{"compound": "NH₃-for-S substitution in a suspended 2H-WS₂ monolayer", "method": "dielectric-dependent range-separated hybrid r2SCAN", "most stable charge with Fermi level in mid gap [e]": 0.00, "highest stable charge [e]": 1, "lowest stable charge [e]": -1}
{"compound": "Ga_Sn–V_S complex in free-standing monolayer 1T-SnS₂", "method": "r2SCAN+rVV10", "most stable charge with Fermi level in mid gap [e]": 1}
{"compound": "an adatom of Ga on free-standing monolayer 2H-MoTe2", "method": "rev-vdW-DF2", "most stable charge with Fermi level in mid gap [e]": 1}
{"compound": "Te on S's site beside a vacancy of S across the layer in free-standing monolayer 2H-MoS₂", "method": "rev-vdW-DF2", "most stable charge with Fermi level in mid gap [e]": 0.00}